Simulation summary

## a single W adatom on Ru(0001) with Ir in a quarter of its top layer
r2SCAN+rVV10 results
remark: the added element's arrangement is assumed
shortest distance to an Ru atom at the transition state of the lowest-barrier hop: 2.23 Å
Δz from the clean surface's topmost atom, at the saddle point of the hop with the lowest activation energy: 1.72 Å
Bader charge at the saddle point of the lowest-barrier hop: 0.56 e
abs(μ<sub>spin</sub>) on the adatom (Hirshfeld, easiest-hop saddle): 0.00 Bohr magnetons